We ran r2SCAN+rVV10 on Pnma YF3(010) on I-42d CuInS2(110) and found that its work of separation is 0.415 J/m², its shortest interfacial contact distance is 2.12 Å and its dipole potential step across the interface is -0.400 eV.